Simulation summary

| Crystal | Space group | System | Theory | Remark | Result |
|---|---|---|---|---|---|
| Ni5Ti | No. 65 | - | MACE-MPA-0 (machine-learned potential) | - | lowest Γ-point phonon frequency excluding acoustic modes (imaginary reported as negative) 151.7 1/cm |
| In4As2PSb | No. 82 | (001) plane strained biaxially by +2%, remaining dimensions unchanged | DFT-r2SCAN | - | E(ε) − E(0) 8.583 meV atom⁻¹; average of the two in-plane principal stresses (tension taken as positive) 2.220 GPa |
| SnPb2Mg2S5 | No. 160 | under 1 GPa pressure | r²SCANh | - | volume per atom 22.2 A^3/atom |
| PtTeSe | No. 10 | - | r²SCAN+D3(BJ) | - | a-axis length 5.284 Å; b lattice parameter 3.884 Å; lattice parameter c 6.722 Å; ρ 9.673 g/cm3; average nearest-neighbor distance ⟨dNN⟩ 2.580 Å; mean bond length at the Te site for 3-fold coordination 2.682 Å |
| Cd3Mg2S5 | No. 44 | - | DFT-r2SCAN | - | formation energy -1.16 eV atom⁻¹ |
| YZn3Ni2 | Cmmm | - | DFT-r2SCAN | without LO-TO splitting | highest optical phonon frequency at Γ 277 1/cm |
| GeSiS4 | No. 82 | - | DFT-r2SCAN | - | incompressibility 27 GPa |
| IrRu2CoSc2 | No. 12 | - | DFT-HSE06 | - | theoretical band gap 0.00 eV |
| Zn2Mg3O5 | No. 12 | -0.75% equibiaxial strain in (010) | DFT-HSE06 | - | volume per atom 9.4 A^3/atom |
| Cu2Pt3 | No. 166 | - | PET-OMat-S (machine-learned potential) | - | volume per atom 14.3 A^3/atom |
| Zn3HgS2Se2 | C2 | - | DFT-PBEsol | doubtful | εs 12.2 |
| Al2SrTe4 | No. 97 | -0.75% equibiaxial strain in (001) | DFT-PBEsol | - | εs 12.5 |
| GeTe3 | No. 123 | - | MS-PBEl | doubtful | density of states within about 0.2 eV of the Fermi energy 0.395 states/eV per atom; mean carrier speed at the Fermi energy 11.02 10⁵ m/s |
| Ti2YN3 | No. 139 | - | DFT-HSE06 | without LO-TO splitting | highest optical phonon frequency at Γ 610 1/cm |
| Tl2HgCdCl2 | No. 115 | - | DFT-HSE06 | - | volume per atom 31.6 A^3/atom |
| Cd3ZnTe4 | Amm2 | - | bond-order (force field) | - | volume per atom 32.3 A^3/atom |
| Cd5S4Se | No. 8 | +4.5% [010] uniaxial strain | PET-OMat-S (machine-learned potential) | - | E(ε) − E(0) 7.919 meV atom⁻¹; σ_uniaxial (tensile > 0) 2.119 GPa |
| Ga3P2As | P3m1 | +3% biaxial strain in the (0001) plane | DFT-PBEsol | - | volume per atom 21.9 A^3/atom |
| rock-salt tin selenide | No. 225 | -3% [111] uniaxial strain | DFT-r2SCAN | - | E(ε) − E(0) 3.930 meV atom⁻¹; σ_uniaxial (tensile > 0) -1.501 GPa |
| ZnTi5 | No. 123 | - | DFT-PBEsol | - | density of states within about 0.2 eV of the Fermi energy 1.377 states/eV per atom; Hill shear modulus 40.03 GPa; VRH Young's modulus 107.6 GPa; elastic modulus C11 168.0 GPa; elastic modulus C12 63.86 GPa; elastic modulus C13 107.3 GPa |
| rock-salt hafnium carbide | No. 225 | - | DFT-PBEsol | - | volume per atom 12.2 A^3/atom |
| In2SnAu | No. 6 | - | DFT-r2SCAN | - | ρ 9.089 g/cm3; average nearest-neighbor distance ⟨dNN⟩ 2.835 Å; a-axis length 4.420 Å; b lattice parameter 3.569 Å; lattice parameter c 6.688 Å; angle between the a and c axes of the conventional cell 109.2 ° |
| Al3CuP2Se2 | No. 115 | - | r²SCAN+rVV10 | - | hole conductivity effective mass (directional harmonic mean) 0.649 m_e |
| AgSc2AsSe2 | I-4m2 | - | MS0 | - | formation energy -1.02 eV atom⁻¹ |
| CuAgSb | P4/nmm | - | PET-OMat-S (machine-learned potential) | without LO-TO splitting | highest optical phonon frequency at Γ 176 1/cm |
| Ag2CuSnS4 | I-4 | - | SevenNet-l3i5 (machine-learned potential) | without LO-TO splitting | highest optical phonon frequency at Γ 304 1/cm |
| CuBaGe | No. 194 | - | DFT-r2SCAN | - | density of states within about 0.2 eV of the Fermi energy 0.685 states/eV per atom; ħω_p (directional average) 4.375 eV; basal-plane Drude plasma energy ħω_p 5.169 eV; unscreened plasma frequency along c 1.995 eV; direction-averaged ρλ 15.02 10⁻¹⁶ Ω m²; (ρλ)_ab 11.39 10⁻¹⁶ Ω m² |
| yttrium(III) selenide | No. 167 | - | SOGGA | - | θD from the mean sound velocity 216.1 K |
| AlTiIrNb | No. 216 | - | optB88-vdW | not the ground state | lowest Γ-point phonon frequency excluding acoustic modes (imaginary reported as negative) 135.8 1/cm |
| Al5GaPAs5 | No. 156 | +2.4% equibiaxial strain in (0001) | DFT-PBEsol | - | volume per atom 23.2 A^3/atom |
| Ta2ZrC3 | No. 71 | - | DFT-r2SCAN | - | formation energy -0.87 eV atom⁻¹ |
| WMoHg2O8 | No. 5 | - | DFT-PBEsol | - | εs 13.2 |